[HISS] interstitial C near the interface of SiO2 on 4H-SiC(11-20), 0.7 Å into the amorphous SiO2 from interface 2, bonded to 1 C + 1 O at charge +2, bonded to 1 O + 2 Si at charge -2 (remark: one site in one model; shallow levels aren't counted; includes a wider rearrangement of the stack): equilibrium charge state for EF = E_VBM of 4H-SiC = 2 e, stable charge state at the CBM of 4H-SiC = -1 e
[r²SCAN] an O vacancy with added N near the interface of Al2O3 on 4H-SiC(0001), 0.8 Å into the amorphous Al2O3 from interface 1, the Si face, (0001), of 4H-SiC against Al2O3 (remark: one site in one model; shallow levels aren't counted; includes a wider rearrangement of the stack): equilibrium charge state for EF = E_VBM of 4H-SiC = 0.00 e, stable charge state at the CBM of 4H-SiC = -1 e